Computed values

ferroelectric orthorhombic HfO2, C_O–V_O center, charge +3, spin 1/2, on the O site with 3 Hf at a mean 2.10 Å and the O site with 4 Hf at a mean 2.18 Å, about C1 symmetry, nucleus: Hf with 6 O at 2.02 to 2.18 Å, 2.99 Å from the atom with the most spin | HSE06 hybrid DFT (remark: the electron may be partly the host's own; the isotropic part lacks core polarization) | isotropic hyperfine coupling constant of ¹⁷⁷Hf 11.8 MHz | ¹⁷⁷Hf anisotropic hyperfine parameter b (A∥ = a + 2b) 2.58 MHz